Relaxed structures from a DFT study of the reaction O-H* + AlCl3 → O-AlCl2* + HCl (first ligand exchange) on amorphous Ta2O5 with 4.7 OH per nm²

They can include metastable forms and reference structures, such as a clean host or a free molecule. Learned potentials proposed many of the starting structures, and made any amorphous part.

A slab (AlCl3H12O66Ta24), relaxed in r2SCAN+rVV10 with the first 49 atoms held:
106
Lattice="11.1278 0 0 -0.443 11.4116 0 0 0 27.5" pbc="T T F"
H 3.724 9.519 6
H 2.882 7.387 6.176
O 2.842 9.295 6.318
O 2.924 6.495 6.567
H 0.595 9.244 6.573
H 1.854 0.684 7.546
O 0.745 9.534 7.479
H 6.773 5.905 7.679
O 9.882 7.999 7.74
O 7.698 6.181 7.752
O 4.599 10.291 7.785
O 2.536 0.328 8.125
O 4.84 5.154 8.054
Ta 2.679 9.712 8.248
Ta 3.183 6.081 8.387
O 7.596 0.341 8.471
O 9.711 10.951 8.577
H 5.228 4.593 8.747
O 1.61 5.16 8.701
O 10.525 2.332 8.774
O 10.202 5.142 8.752
Ta 9.133 6.652 8.841
O 3.209 7.957 8.753
Ta 5.841 0.005 9.033
O 1.934 2.64 8.963
Ta 10.502 9.309 9.037
O 4.866 1.625 9.154
Ta 9.224 1.087 9.33
Ta 0.371 3.85 9.551
O 7.918 2.576 9.663
O 1.227 9.525 9.707
Ta 3.028 1.444 9.814
O 8.508 8.423 9.819
O 3.427 10.754 9.916
O -0.254 7.551 10.129
O 3.652 5.793 10.381
O 8.093 5.995 10.474
O 5.946 4.169 10.618
O 5.814 10.594 10.649
Ta 7.89 4.029 10.814
O 9.86 3.814 10.904
O 9.649 0.663 11.041
O 5.704 8.032 10.97
O 10.435 9.963 11.014
O 1.763 1.004 11.234
O 3.557 2.826 11.165
O 1.224 3.877 11.188
Ta 7.494 7.897 11.373
O 2.809 8.551 11.393
Ta 4.325 4.601 11.539
Ta 0.815 8.469 11.536
Ta 4.376 9.519 11.589
Ta 0.224 0.006 12.232
O 1.333 6.766 12.438
O 7.677 9.389 12.5
O 3.808 11.235 12.511
O -0.054 2.036 12.588
O 8 3.541 12.598
Ta 1.936 2.717 12.725
O 1.024 10.001 12.691
O 10.317 8.059 12.76
O 2.931 4.627 12.947
O 5.418 5.462 12.852
Ta 10.012 3.599 13.017
O 9.994 5.43 12.994
O 7.75 6.825 12.998
O 4.788 8.963 13.299
O 1.656 0.867 13.734
O 9.721 11.017 13.677
O 3.519 2.354 13.793
O 0.808 3.933 13.845
Ta 1.723 5.863 13.983
Ta 3.528 0.39 14.09
Ta 9.659 7.021 14.128
O 7.383 0.221 14.215
Ta 8.149 10.192 14.2
Ta 6.538 5.885 14.289
O 2.911 7.169 14.644
O 9.397 3.192 14.794
O 0.17 6.538 14.965
O 8.728 8.497 14.973
O 2.96 10.099 15.001
O 8.356 5.689 15.157
O 5.583 7.111 15.159
Ta 4.104 8.579 15.156
O 6.333 4.236 15.267
O 4.951 0.801 15.373
H 3.192 3.909 15.374
O 5.967 9.651 15.516
O 2.701 4.693 15.675
Ta 8.041 3.787 15.969
Ta 6.647 0.37 16.054
H 6.353 9.125 16.244
O 8.151 10.845 16.191
O 7.414 2.065 16.448
H 3.213 5.099 16.403
H 8.381 10.24 16.906
O 4.087 8.381 16.993
O 8.587 4.408 17.643
O 5.773 11.238 17.786
Cl 7.084 7.767 17.909
H 8.408 5.265 18.051
Cl 4.383 5.553 18.31
Al 4.933 7.633 18.32
H 5.529 10.605 18.473
Cl 4.59 8.791 20.059

A slab (AlCl3H12O66Ta24), relaxed in r2SCAN+rVV10 with the first 49 atoms held:
106
Lattice="11.1278 0 0 -0.443 11.4116 0 0 0 27.5" pbc="T T F"
H 3.724 9.519 6
H 2.882 7.387 6.176
O 2.842 9.295 6.318
O 2.924 6.495 6.567
H 0.595 9.244 6.573
H 1.854 0.684 7.546
O 0.745 9.534 7.479
H 6.773 5.905 7.679
O 9.882 7.999 7.74
O 7.698 6.181 7.752
O 4.599 10.291 7.785
O 2.536 0.328 8.125
O 4.84 5.154 8.054
Ta 2.679 9.712 8.248
Ta 3.183 6.081 8.387
O 7.596 0.341 8.471
O 9.711 10.951 8.577
H 5.228 4.593 8.747
O 1.61 5.16 8.701
O 10.525 2.332 8.774
O 10.202 5.142 8.752
Ta 9.133 6.652 8.841
O 3.209 7.957 8.753
Ta 5.841 0.005 9.033
O 1.934 2.64 8.963
Ta 10.502 9.309 9.037
O 4.866 1.625 9.154
Ta 9.224 1.087 9.33
Ta 0.371 3.85 9.551
O 7.918 2.576 9.663
O 1.227 9.525 9.707
Ta 3.028 1.444 9.814
O 8.508 8.423 9.819
O 3.427 10.754 9.916
O -0.254 7.551 10.129
O 3.652 5.793 10.381
O 8.093 5.995 10.474
O 5.946 4.169 10.618
O 5.814 10.594 10.649
Ta 7.89 4.029 10.814
O 9.86 3.814 10.904
O 9.649 0.663 11.041
O 5.704 8.032 10.97
O 10.435 9.963 11.014
O 1.763 1.004 11.234
O 3.557 2.826 11.165
O 1.224 3.877 11.188
Ta 7.494 7.897 11.373
O 2.809 8.551 11.393
Ta 4.323 4.603 11.543
Ta 0.813 8.473 11.533
Ta 4.38 9.51 11.589
Ta 0.22 0.008 12.234
O 1.322 6.774 12.432
O 7.67 9.39 12.501
O 3.804 11.207 12.508
O -0.048 2.038 12.585
O 8.006 3.549 12.602
Ta 1.952 2.712 12.724
O 10.297 8.062 12.744
O 1.02 10.004 12.695
O 5.416 5.478 12.842
Ta 10.017 3.597 13.016
O 2.935 4.62 12.966
O 10.026 5.425 13.005
O 7.753 6.817 12.991
O 4.797 8.944 13.297
O 3.555 2.301 13.714
O 9.707 11.026 13.674
O 1.641 0.866 13.758
O 0.823 3.915 13.877
Ta 1.699 5.858 13.975
Ta 3.511 0.363 14.08
Ta 9.649 7.033 14.122
O 7.351 0.208 14.214
Ta 8.138 10.196 14.199
Ta 6.54 5.876 14.283
O 2.944 7.11 14.626
O 9.403 3.177 14.795
O 0.161 6.588 14.955
O 8.715 8.504 14.973
O 2.949 10.055 14.98
O 8.36 5.678 15.147
Ta 4.104 8.551 15.146
O 6.337 4.224 15.248
O 5.603 7.103 15.17
O 4.91 0.772 15.389
O 5.944 9.642 15.533
O 2.396 4.859 15.868
Ta 8.038 3.775 15.957
H 2.306 3.913 16.016
Ta 6.618 0.361 16.054
O 8.132 10.848 16.19
H 6.335 9.117 16.259
O 7.393 2.056 16.433
H 3.018 5.217 16.535
H 8.366 10.243 16.903
O 4.059 8.352 16.985
O 8.576 4.394 17.637
O 5.764 11.24 17.795
Cl 7.05 7.725 17.932
H 8.357 5.235 18.059
Al 4.897 7.626 18.326
Cl 4.312 5.55 18.354
H 5.522 10.606 18.482
Cl 4.555 8.808 20.051

A slab (AlCl3H12O66Ta24), relaxed in r2SCAN+rVV10 with the first 49 atoms held:
106
Lattice="11.1278 0 0 -0.443 11.4116 0 0 0 27.5" pbc="T T F"
H 3.724 9.519 6
H 2.882 7.387 6.176
O 2.842 9.295 6.318
O 2.924 6.495 6.567
H 0.595 9.244 6.573
H 1.854 0.684 7.546
O 0.745 9.534 7.479
H 6.773 5.905 7.679
O 9.882 7.999 7.74
O 7.698 6.181 7.752
O 4.599 10.291 7.785
O 2.536 0.328 8.125
O 4.84 5.154 8.054
Ta 2.679 9.712 8.248
Ta 3.183 6.081 8.387
O 7.596 0.341 8.471
O 9.711 10.951 8.577
H 5.228 4.593 8.747
O 1.61 5.16 8.701
O 10.525 2.332 8.774
O 10.202 5.142 8.752
Ta 9.133 6.652 8.841
O 3.209 7.957 8.753
Ta 5.841 0.005 9.033
O 1.934 2.64 8.963
Ta 10.502 9.309 9.037
O 4.866 1.625 9.154
Ta 9.224 1.087 9.33
Ta 0.371 3.85 9.551
O 7.918 2.576 9.663
O 1.227 9.525 9.707
Ta 3.028 1.444 9.814
O 8.508 8.423 9.819
O 3.427 10.754 9.916
O -0.254 7.551 10.129
O 3.652 5.793 10.381
O 8.093 5.995 10.474
O 5.946 4.169 10.618
O 5.814 10.594 10.649
Ta 7.89 4.029 10.814
O 9.86 3.814 10.904
O 9.649 0.663 11.041
O 5.704 8.032 10.97
O 10.435 9.963 11.014
O 1.763 1.004 11.234
O 3.557 2.826 11.165
O 1.224 3.877 11.188
Ta 7.494 7.897 11.373
O 2.809 8.551 11.393
Ta 4.329 4.611 11.548
Ta 0.818 8.473 11.528
Ta 4.386 9.505 11.621
Ta 0.225 0.013 12.222
O 1.292 6.754 12.391
O 7.705 9.393 12.482
O 3.786 11.197 12.52
O -0.05 2.039 12.564
O 8.01 3.532 12.595
Ta 1.958 2.704 12.715
O 1.017 10.008 12.696
O 10.292 8.077 12.752
O 5.389 5.527 12.851
Ta 10.025 3.595 12.999
O 2.93 4.597 12.958
O 10.014 5.431 12.998
O 7.742 6.823 12.992
O 4.791 8.946 13.336
O 3.552 2.274 13.695
O 9.713 11.084 13.687
O 1.615 0.868 13.762
O 0.809 3.905 13.864
Ta 1.682 5.842 13.939
Ta 3.47 0.341 14.088
Ta 9.654 7.024 14.112
O 7.223 0.016 14.206
Ta 8.185 10.181 14.181
Ta 6.513 5.928 14.301
O 2.971 7.052 14.519
O 9.409 3.188 14.778
O 0.162 6.599 14.945
O 8.685 8.493 14.966
O 2.881 10.025 14.979
O 6.317 4.254 15.213
O 8.344 5.694 15.152
O 5.618 7.161 15.234
Ta 4.026 8.524 15.198
O 4.82 0.765 15.436
O 2.334 4.852 15.842
O 5.634 9.675 15.844
Ta 8.021 3.781 15.911
Ta 6.546 0.345 16.043
H 2.072 3.951 16.052
O 8.057 10.798 16.164
O 7.352 2.048 16.268
H 3.073 5.104 16.437
H 6.013 9.187 16.604
H 8.341 10.24 16.895
O 3.722 8.118 16.981
O 8.594 4.26 17.621
O 6.319 0.002 17.878
Cl 4.614 5.256 17.95
H 8.282 4.884 18.283
Al 4.427 7.376 18.389
Cl 6.468 8.19 18.484
H 5.892 10.662 18.481
Cl 3.383 7.748 20.17

A slab (AlCl3H12O66Ta24), relaxed in r2SCAN+rVV10 with the first 49 atoms held:
106
Lattice="11.1278 0 0 -0.443 11.4116 0 0 0 27.5" pbc="T T F"
H 3.724 9.519 6
H 2.882 7.387 6.176
O 2.842 9.295 6.318
O 2.924 6.495 6.567
H 0.595 9.244 6.573
H 1.854 0.684 7.546
O 0.745 9.534 7.479
H 6.773 5.905 7.679
O 9.882 7.999 7.74
O 7.698 6.181 7.752
O 4.599 10.292 7.785
O 2.536 0.328 8.125
O 4.84 5.154 8.054
Ta 2.679 9.712 8.248
Ta 3.183 6.081 8.387
O 7.596 0.341 8.471
O 9.711 10.951 8.577
H 5.228 4.592 8.747
O 1.61 5.16 8.701
O 10.525 2.332 8.774
O 10.202 5.142 8.752
Ta 9.133 6.652 8.841
O 3.209 7.957 8.753
Ta 5.841 0.005 9.033
O 1.934 2.64 8.963
Ta 10.502 9.309 9.037
O 4.866 1.625 9.154
Ta 9.224 1.087 9.33
Ta 0.372 3.85 9.551
O 7.918 2.576 9.663
O 1.227 9.526 9.707
Ta 3.028 1.444 9.814
O 8.508 8.423 9.819
O 3.427 10.754 9.916
O -0.254 7.551 10.128
O 3.652 5.792 10.381
O 8.093 5.994 10.474
O 5.946 4.169 10.618
O 5.814 10.594 10.649
Ta 7.89 4.029 10.814
O 9.86 3.814 10.904
O 9.649 0.663 11.041
O 5.704 8.032 10.97
O 10.435 9.963 11.014
O 1.763 1.004 11.234
O 3.557 2.826 11.165
O 1.224 3.877 11.188
Ta 7.494 7.897 11.373
O 2.809 8.551 11.393
Ta 4.333 4.609 11.547
Ta 0.815 8.46 11.53
Ta 4.375 9.521 11.631
Ta 0.237 0.007 12.217
O 1.274 6.728 12.358
O 7.732 9.4 12.466
O -0.056 2.03 12.554
O 8.003 3.516 12.586
O 3.768 11.211 12.557
Ta 1.939 2.71 12.711
O 1.016 9.996 12.7
O 10.295 8.086 12.761
O 2.918 4.61 12.926
O 5.387 5.475 12.905
Ta 10.034 3.602 12.975
O 9.963 5.445 12.966
O 7.714 6.834 13.006
O 4.785 8.967 13.357
O 1.634 0.879 13.737
O 3.538 2.339 13.744
O 9.736 11.097 13.695
O 0.776 3.931 13.801
Ta 1.708 5.86 13.936
Ta 3.486 0.403 14.129
Ta 9.66 7.006 14.104
Ta 8.219 10.165 14.168
O 6.776 11.353 14.216
Ta 6.5 5.939 14.345
O 2.935 7.185 14.412
O 9.41 3.207 14.757
O 0.176 6.56 14.933
O 8.684 8.481 14.966
O 2.915 10.096 15.049
H 3.265 4.119 15.138
O 8.36 5.701 15.148
Ta 4.011 8.558 15.198
O 5.616 7.212 15.255
O 4.911 0.813 15.405
O 6.317 4.327 15.353
O 2.659 4.747 15.568
Ta 8.082 3.8 15.934
O 5.553 9.712 15.993
Ta 6.594 0.371 16.062
O 8.071 10.793 16.162
O 7.416 2.056 16.255
H 6.051 9.159 16.606
O 3.589 8.013 16.95
H 8.476 10.362 16.918
Cl 2.353 2.096 17.183
Al 2.392 4.23 17.257
H 3.657 7.201 17.475
O 8.66 4.252 17.639
O 6.334 0.121 17.925
H 9.57 4.44 17.93
Cl 0.556 5.11 17.928
Cl 4.008 5.069 18.38
H 5.383 10.921 18.459

A slab (H12O66Ta24), relaxed in r2SCAN+rVV10 with the first 49 atoms held:
102
Lattice="11.1278 0 0 -0.443 11.4116 0 0 0 27.5" pbc="T T F"
H 3.724 9.519 6
H 2.882 7.387 6.176
O 2.842 9.295 6.318
O 2.924 6.495 6.567
H 0.595 9.244 6.573
H 1.854 0.684 7.546
O 0.745 9.534 7.479
H 6.773 5.905 7.679
O 9.882 7.999 7.74
O 7.698 6.181 7.752
O 4.599 10.292 7.785
O 2.536 0.328 8.125
O 4.84 5.154 8.054
Ta 2.679 9.712 8.248
Ta 3.183 6.081 8.387
O 7.596 0.341 8.471
O 9.711 10.951 8.577
H 5.228 4.592 8.747
O 1.61 5.16 8.701
O 10.525 2.332 8.774
O 10.202 5.142 8.752
Ta 9.133 6.652 8.841
O 3.209 7.957 8.753
Ta 5.841 0.005 9.033
O 1.934 2.64 8.963
Ta 10.502 9.309 9.037
O 4.866 1.625 9.154
Ta 9.224 1.087 9.33
Ta 0.372 3.85 9.551
O 7.918 2.576 9.663
O 1.227 9.526 9.707
Ta 3.028 1.444 9.814
O 8.508 8.423 9.819
O 3.427 10.754 9.916
O -0.254 7.551 10.128
O 3.652 5.792 10.381
O 8.093 5.994 10.474
O 5.946 4.169 10.618
O 5.814 10.594 10.649
Ta 7.89 4.029 10.814
O 9.86 3.814 10.904
O 9.649 0.663 11.041
O 5.704 8.032 10.97
O 10.435 9.963 11.014
O 1.763 1.004 11.234
O 3.557 2.826 11.165
O 1.224 3.877 11.188
Ta 7.494 7.897 11.373
O 2.809 8.551 11.393
Ta 0.811 8.426 11.545
Ta 4.327 4.612 11.552
Ta 4.377 9.512 11.611
Ta -0.207 11.404 12.217
O 1.216 6.757 12.401
O 7.7 9.409 12.468
O 3.765 11.204 12.513
O -0.041 2.03 12.561
O 8.009 3.507 12.584
Ta 1.954 2.716 12.717
O 10.201 8.1 12.714
O 0.993 9.982 12.724
O 2.92 4.596 12.949
O 5.372 5.516 12.888
Ta 10.042 3.594 12.972
O 9.954 5.432 12.998
O 7.693 6.826 13.001
O 4.823 8.997 13.341
O 3.57 2.282 13.683
O 9.699 11.11 13.692
O 1.626 0.87 13.769
O 0.791 3.923 13.841
Ta 1.747 5.84 14.015
Ta 3.473 0.37 14.082
Ta 9.651 7.023 14.084
O 3.064 7.159 14.21
Ta 8.193 10.161 14.161
Ta 6.486 5.957 14.328
O 6.703 11.31 14.254
O 9.392 3.173 14.745
O 0.149 6.665 14.916
O 8.653 8.492 14.971
O 2.899 10.066 15.012
Ta 3.997 8.53 15.144
O 8.33 5.691 15.167
O 6.291 4.29 15.264
O 5.661 7.248 15.275
O 4.823 0.785 15.467
O 2.352 5.272 15.809
Ta 8.023 3.77 15.876
Ta 6.524 0.35 16.079
O 5.423 9.69 16.124
O 7.997 10.759 16.177
O 7.363 2.041 16.276
H 1.931 4.553 16.286
H 6.098 9.095 16.472
H 2.994 6.878 16.772
O 3.341 7.789 16.766
H 8.409 10.33 16.93
O 8.605 4.248 17.605
H 8.894 5.117 17.892
O 6.332 0.135 17.972
H 5.452 10.823 18.425

A slab (AlCl2H11O66Ta24), relaxed in r2SCAN+rVV10 with the first 49 atoms held:
104
Lattice="11.1278 0 0 -0.443 11.4116 0 0 0 27.5" pbc="T T F"
H 3.724 9.519 6
H 2.882 7.387 6.176
O 2.842 9.295 6.318
O 2.924 6.495 6.567
H 0.595 9.244 6.573
H 1.854 0.684 7.546
O 0.745 9.534 7.479
H 6.773 5.905 7.679
O 9.882 7.999 7.74
O 7.698 6.181 7.752
O 4.599 10.291 7.785
O 2.536 0.328 8.125
O 4.84 5.154 8.054
Ta 2.679 9.712 8.248
Ta 3.183 6.081 8.387
O 7.596 0.341 8.471
O 9.711 10.951 8.577
H 5.228 4.593 8.747
O 1.61 5.16 8.701
O 10.525 2.332 8.774
O 10.202 5.142 8.752
Ta 9.133 6.652 8.841
O 3.209 7.957 8.753
Ta 5.841 0.005 9.033
O 1.934 2.64 8.963
Ta 10.502 9.309 9.037
O 4.866 1.625 9.154
Ta 9.224 1.087 9.33
Ta 0.371 3.85 9.551
O 7.918 2.576 9.663
O 1.227 9.525 9.707
Ta 3.028 1.444 9.814
O 8.508 8.423 9.819
O 3.427 10.754 9.916
O -0.254 7.551 10.129
O 3.652 5.793 10.381
O 8.093 5.995 10.474
O 5.946 4.169 10.618
O 5.814 10.594 10.649
Ta 7.89 4.029 10.814
O 9.86 3.814 10.904
O 9.649 0.663 11.041
O 5.704 8.032 10.97
O 10.435 9.963 11.014
O 1.763 1.004 11.234
O 3.557 2.826 11.165
O 1.224 3.877 11.188
Ta 7.494 7.897 11.373
O 2.809 8.551 11.393
Ta 4.314 4.604 11.554
Ta 0.804 8.394 11.579
Ta 4.355 9.536 11.564
Ta -0.191 11.404 12.199
O 1.335 6.792 12.507
O 7.715 9.393 12.481
O 3.778 11.213 12.492
O -0.069 2.029 12.555
O 7.984 3.496 12.581
Ta 1.913 2.757 12.721
O 1.025 9.99 12.691
O 10.266 8.061 12.766
O 2.889 4.651 12.925
O 5.38 5.473 12.901
Ta 10.004 3.572 13.001
O 9.924 5.419 12.965
O 7.692 6.822 13.006
O 4.813 9.02 13.342
O 1.622 0.895 13.749
O 3.533 2.351 13.696
O 9.769 11.068 13.711
O 0.741 3.938 13.817
O 7.252 0 14.146
Ta 3.47 0.419 14.051
Ta 9.652 6.955 14.108
Ta 1.765 5.83 14.151
Ta 8.262 10.14 14.174
Ta 6.491 5.933 14.333
O 2.823 7.345 14.685
O 9.344 3.148 14.765
O 8.691 8.456 14.941
O 0.12 6.497 14.997
O 2.906 10.151 14.998
Ta 4.097 8.66 15.093
O 8.319 5.661 15.163
O 5.589 7.225 15.197
O 6.275 4.268 15.298
O 4.874 0.893 15.353
H 3.201 4.146 15.635
O 2.601 4.896 15.6
Ta 6.555 0.314 15.899
Ta 7.986 3.732 15.935
O 5.419 9.849 16.054
O 8.012 10.689 16.139
O 7.359 1.997 16.391
H 8.063 9.986 16.815
O 3.954 8.36 17.148
O 8.566 4.28 17.625
H 3.371 7.784 17.649
Al 5.274 9.446 17.91
O 5.834 11.254 17.891
H 8.618 5.161 18.009
Cl 7.136 8.329 18.131
H 6.438 0.36 18.683
Cl 4.315 9.588 19.837

A slab (AlCl2H11O66Ta24), relaxed in r2SCAN+rVV10 with the first 49 atoms held:
104
Lattice="11.1278 0 0 -0.443 11.4116 0 0 0 27.5" pbc="T T F"
H 3.724 9.519 6
H 2.882 7.387 6.176
O 2.842 9.295 6.318
O 2.924 6.495 6.567
H 0.595 9.244 6.573
H 1.854 0.684 7.546
O 0.745 9.534 7.479
H 6.773 5.905 7.679
O 9.882 7.999 7.74
O 7.698 6.181 7.752
O 4.599 10.291 7.785
O 2.536 0.328 8.125
O 4.84 5.154 8.054
Ta 2.679 9.712 8.248
Ta 3.183 6.081 8.387
O 7.596 0.341 8.471
O 9.711 10.951 8.577
H 5.228 4.593 8.747
O 1.61 5.16 8.701
O 10.525 2.332 8.774
O 10.202 5.142 8.752
Ta 9.133 6.652 8.841
O 3.209 7.957 8.753
Ta 5.841 0.005 9.033
O 1.934 2.64 8.963
Ta 10.502 9.309 9.037
O 4.866 1.625 9.154
Ta 9.224 1.087 9.33
Ta 0.371 3.85 9.551
O 7.918 2.576 9.663
O 1.227 9.525 9.707
Ta 3.028 1.444 9.814
O 8.508 8.423 9.819
O 3.427 10.754 9.916
O -0.254 7.551 10.129
O 3.652 5.793 10.381
O 8.093 5.995 10.474
O 5.946 4.169 10.618
O 5.814 10.594 10.649
Ta 7.89 4.029 10.814
O 9.86 3.814 10.904
O 9.649 0.663 11.041
O 5.704 8.032 10.97
O 10.435 9.963 11.014
O 1.763 1.004 11.234
O 3.557 2.826 11.165
O 1.224 3.877 11.188
Ta 7.494 7.897 11.373
O 2.809 8.551 11.393
Ta 0.817 8.464 11.518
Ta 4.337 4.612 11.551
Ta 4.385 9.509 11.63
Ta 0.227 0.003 12.226
O 1.22 6.713 12.293
O 7.711 9.408 12.467
O 3.77 11.213 12.516
O -0.044 2.032 12.562
O 8.015 3.514 12.585
Ta 1.957 2.701 12.715
O 10.242 8.089 12.718
O 0.997 9.99 12.718
O 5.391 5.489 12.898
Ta 10.043 3.599 12.974
O 2.933 4.586 12.953
O 9.986 5.436 12.993
O 7.705 6.831 13.003
O 4.802 8.987 13.347
O 3.551 2.283 13.711
O 9.694 11.114 13.694
O 1.621 0.864 13.76
O 0.808 3.919 13.841
Ta 1.707 5.87 13.876
Ta 3.474 0.353 14.092
Ta 9.66 7.028 14.091
O 3.012 7.158 14.174
Ta 8.184 10.164 14.167
Ta 6.493 5.95 14.348
O 6.696 11.304 14.254
O 9.399 3.187 14.746
O 0.194 6.672 14.88
O 8.663 8.491 14.961
O 2.88 10.052 15.006
O 8.355 5.693 15.145
Ta 3.961 8.502 15.19
O 6.313 4.322 15.323
O 5.619 7.229 15.274
O 4.822 0.777 15.461
O 2.371 5.218 15.823
Ta 8.065 3.784 15.914
H 2.395 4.268 15.978
Ta 6.527 0.355 16.09
O 5.399 9.683 16.118
O 7.37 2.046 16.249
O 7.983 10.743 16.182
H 6.052 9.1 16.524
O 3.244 7.757 16.731
H 8.402 10.315 16.934
Al 2.605 6.235 17.313
O 8.711 4.254 17.597
H 9.43 4.82 17.906
O 6.324 0.151 17.965
Cl 0.674 6.424 18.224
Cl 4.021 5.183 18.489
H 5.486 10.881 18.512

A slab (AlCl2H11O66Ta24), relaxed in r2SCAN+rVV10 with the first 49 atoms held:
104
Lattice="11.1278 0 0 -0.443 11.4116 0 0 0 27.5" pbc="T T F"
H 3.724 9.519 6
H 2.882 7.387 6.176
O 2.842 9.295 6.318
O 2.924 6.495 6.567
H 0.595 9.244 6.573
H 1.854 0.684 7.546
O 0.745 9.534 7.479
H 6.773 5.905 7.679
O 9.882 7.999 7.74
O 7.698 6.181 7.752
O 4.599 10.291 7.785
O 2.536 0.328 8.125
O 4.84 5.154 8.054
Ta 2.679 9.712 8.248
Ta 3.183 6.081 8.387
O 7.596 0.341 8.471
O 9.711 10.951 8.577
H 5.228 4.593 8.747
O 1.61 5.16 8.701
O 10.525 2.332 8.774
O 10.202 5.142 8.752
Ta 9.133 6.652 8.841
O 3.209 7.957 8.753
Ta 5.841 0.005 9.033
O 1.934 2.64 8.963
Ta 10.502 9.309 9.037
O 4.866 1.625 9.154
Ta 9.224 1.087 9.33
Ta 0.371 3.85 9.551
O 7.918 2.576 9.663
O 1.227 9.525 9.707
Ta 3.028 1.444 9.814
O 8.508 8.423 9.819
O 3.427 10.754 9.916
O -0.254 7.551 10.129
O 3.652 5.793 10.381
O 8.093 5.995 10.474
O 5.946 4.169 10.618
O 5.814 10.594 10.649
Ta 7.89 4.029 10.814
O 9.86 3.814 10.904
O 9.649 0.663 11.041
O 5.704 8.032 10.97
O 10.435 9.963 11.014
O 1.763 1.004 11.234
O 3.557 2.826 11.165
O 1.224 3.877 11.188
Ta 7.494 7.897 11.373
O 2.809 8.551 11.393
Ta 0.82 8.463 11.519
Ta 4.337 4.612 11.55
Ta 4.385 9.511 11.63
Ta 0.227 0.002 12.227
O 1.22 6.706 12.288
O 7.717 9.407 12.467
O 3.769 11.216 12.516
O -0.047 2.031 12.561
O 8.014 3.514 12.584
Ta 1.954 2.7 12.715
O 10.256 8.089 12.73
O 1.001 9.991 12.715
O 5.393 5.493 12.893
Ta 10.043 3.6 12.973
O 2.936 4.587 12.956
O 9.983 5.438 12.989
O 7.711 6.833 13.003
O 4.808 8.995 13.347
O 3.543 2.288 13.722
O 9.696 11.11 13.696
O 1.619 0.863 13.756
O 0.804 3.922 13.831
Ta 1.71 5.871 13.874
Ta 3.473 0.353 14.093
Ta 9.666 7.022 14.095
O 3.002 7.181 14.161
Ta 8.188 10.158 14.169
Ta 6.495 5.952 14.343
O 6.7 11.296 14.254
O 9.399 3.19 14.747
O 0.199 6.653 14.891
O 8.667 8.485 14.963
O 2.878 10.056 15.011
O 8.355 5.694 15.146
Ta 3.96 8.505 15.187
O 6.31 4.32 15.312
O 5.616 7.229 15.266
O 4.825 0.778 15.457
O 2.411 5.203 15.803
Ta 8.06 3.783 15.911
H 2.678 4.28 15.879
Ta 6.529 0.351 16.088
O 5.4 9.684 16.121
O 7.371 2.042 16.239
O 7.984 10.738 16.185
H 6.046 9.097 16.532
O 3.26 7.749 16.729
H 8.398 10.311 16.94
Al 2.677 6.199 17.3
O 8.682 4.253 17.602
H 9.422 4.785 17.92
O 6.328 0.157 17.965
Cl 0.789 6.346 18.292
Cl 4.175 5.148 18.374
H 5.497 10.89 18.52

A slab (AlCl2H11O66Ta24), relaxed in r2SCAN+rVV10 with the first 49 atoms held:
104
Lattice="11.1278 0 0 -0.443 11.4116 0 0 0 27.5" pbc="T T F"
H 3.724 9.519 6
H 2.882 7.387 6.176
O 2.842 9.295 6.318
O 2.924 6.495 6.567
H 0.595 9.244 6.573
H 1.854 0.684 7.546
O 0.745 9.534 7.479
H 6.773 5.905 7.679
O 9.882 7.999 7.74
O 7.698 6.181 7.752
O 4.599 10.292 7.785
O 2.536 0.328 8.125
O 4.84 5.154 8.054
Ta 2.679 9.712 8.248
Ta 3.183 6.081 8.387
O 7.596 0.341 8.471
O 9.711 10.951 8.577
H 5.228 4.592 8.747
O 1.61 5.16 8.701
O 10.525 2.332 8.774
O 10.202 5.142 8.752
Ta 9.133 6.652 8.841
O 3.209 7.957 8.753
Ta 5.841 0.005 9.033
O 1.934 2.64 8.963
Ta 10.502 9.309 9.037
O 4.866 1.625 9.154
Ta 9.224 1.087 9.33
Ta 0.372 3.85 9.551
O 7.918 2.576 9.663
O 1.227 9.526 9.707
Ta 3.028 1.444 9.814
O 8.508 8.423 9.819
O 3.427 10.754 9.916
O -0.254 7.551 10.128
O 3.652 5.792 10.381
O 8.093 5.994 10.474
O 5.946 4.169 10.618
O 5.814 10.594 10.649
Ta 7.89 4.029 10.814
O 9.86 3.814 10.904
O 9.649 0.663 11.041
O 5.704 8.032 10.97
O 10.435 9.963 11.014
O 1.763 1.004 11.234
O 3.557 2.826 11.165
O 1.224 3.877 11.188
Ta 7.494 7.897 11.373
O 2.809 8.551 11.393
Ta 4.316 4.606 11.556
Ta 0.796 8.396 11.579
Ta 4.357 9.528 11.561
Ta -0.199 11.404 12.202
O -0.063 2.029 12.549
O 1.311 6.807 12.518
O 7.699 9.395 12.483
O 3.771 11.186 12.499
O 7.988 3.502 12.584
Ta 1.923 2.744 12.719
O 10.231 8.065 12.734
O 1.016 9.991 12.7
O 5.375 5.488 12.891
Ta 10.009 3.572 13
O 2.901 4.636 12.955
O 9.947 5.414 12.973
O 7.693 6.813 12.995
O 4.83 9.001 13.338
O 3.547 2.299 13.655
O 9.749 11.074 13.706
O 1.604 0.887 13.766
O 0.756 3.92 13.835
Ta 3.447 0.383 14.052
Ta 9.647 6.969 14.098
O 6.779 11.406 14.149
Ta 1.767 5.82 14.154
Ta 8.244 10.143 14.174
Ta 6.502 5.92 14.325
O 2.928 7.226 14.681
O 9.352 3.131 14.764
O 8.684 8.464 14.939
O 0.122 6.567 14.967
O 2.899 10.083 14.973
Ta 4.13 8.634 15.086
O 8.329 5.65 15.153
O 5.646 7.226 15.209
O 6.287 4.25 15.276
O 4.832 0.853 15.371
O 2.348 4.946 15.773
Ta 6.533 0.31 15.903
Ta 7.988 3.721 15.923
H 2.149 4.064 16.089
O 5.417 9.827 16.054
O 7.993 10.693 16.14
O 7.344 1.988 16.381
H 8.048 9.989 16.815
O 3.962 8.326 17.143
O 8.567 4.272 17.616
H 3.394 7.723 17.629
Al 5.266 9.422 17.912
O 5.813 11.237 17.89
H 8.569 5.148 18.014
Cl 7.139 8.328 18.144
H 6.404 0.344 18.685
Cl 4.296 9.57 19.833
